Calculated properties

At the r2SCAN+rVV10 level, polar orthorhombic (Pca21) HfO2 with La on 6.25% of the cation sites, Sc on 6.25% of the cation sites and compensating vacancies on 3.12% of the O sites (stress-free, one quasi-random Hf28La2Sc2O62 cell) shows a mean static permittivity (at fixed strain) of 21.9, a static permittivity along the long axis a (at fixed strain) of 19.9, a static permittivity along b (at fixed strain) of 22.1 and a static permittivity along the polar axis c (at fixed strain) of 23.7.
According to PBEsol, Ge-doped monoclinic HfO2 (P21/c) with 25% of cation sites substituted (fully relaxed Hf24Ge8O64 supercell, one special quasi-random structure) (remark: the monoclinic phase is strongly distorted) has a mean static permittivity (at fixed strain) of 22.5, a lowest principal static permittivity (at fixed strain) of 15.9, a middle principal static permittivity (at fixed strain) of 19.8 and a highest principal static permittivity (at fixed strain) of 31.7.